Simulation summary

1. NbSmB4(0001) slab (space group P6/mmm): r2SCAN surface formation energy 2.32 J/m²
2. BiAuBa2(331) slab (space group Fm-3m): r2SCAN+rVV10 surface formation energy 0.60 J/m²